First-principles data

When AcCu3Mn4O12 [Im-3] is calculated with r2SCAN meta-GGA, the largest atomic moment is 2.75 μB, the magnetisation is 0.59 T, the size of the spin polarisation at Fermi level is 100 % and the lead of parallel spins over the best other order is 41 meV per magnetic atom.
We ran r2SCAN meta-GGA on Li2VBeH6 [P-1] and found that its magnetic moment is 0.00 μB/atom.
We ran r2SCAN meta-GGA on LuSeF [P4/nmm] and found that its density is 8.95 g/cm³, its energy above competing phases is 72 meV/atom and its cohesive energy is 5.60 eV/atom.
When GaTeCl [Pnnm] is calculated with GGA-PBE, the density is 3.89 g/cm³, the energy above competing phases is -41 meV/atom and the cohesive energy is 2.90 eV/atom. Experiment gives GaTeCl (phase not stated) a density of 4.17 g/cm³.
We ran r2SCAN+rVV10 on lead lutetium tantalate [I4] and found that its formation energy is -2.64 eV/atom.
We ran r2SCAN meta-GGA on Ba2CuO2Br [R-3m] and found that its density is 4.77 g/cm³, its energy above competing phases is -33 meV/atom and its cohesive energy is 4.76 eV/atom.
We ran G0W0@r2SCAN on elpasolite Cs2NaScBr6 [Fm-3m] and found that its least direct gap by G0W0 from r2SCAN is 6.18 eV and its excess of the least direct gap over the band gap by G0W0 from r2SCAN is 0.00 eV.
When BaHg2Sn2 [P42/mnm] is calculated with r2SCAN meta-GGA, the density is 8.61 g/cm³, the energy above competing phases is 108 meV/atom, the cohesive energy is 2.26 eV/atom and the states at Fermi level is 0.50 per eV per atom.
We ran G0W0@r2SCAN on Cs2TiS3 [Cmcm] (start: r²SCAN) and found that its least direct gap by G0W0 from r2SCAN is 2.71 eV and its excess of the least direct gap over the band gap by G0W0 from r2SCAN is 0.00 eV.
We ran r2SCAN+U on Ba2LuFe3O8 [P4/mmm] and found that its density is 6.86 g/cm³.
We ran r2SCAN meta-GGA on nickel carbodiimide [R-3m] and found that its magnetic moment is 0.00 μB/atom.
When LuSF [Pnma] is calculated with GGA-PBE, the density is 6.59 g/cm³, the energy above competing phases is 10 meV/atom and the cohesive energy is 5.70 eV/atom. Measurements on LuSF (hexagonal β, P63/mmc) find a density of 6.73 g/cm³ (X-ray density).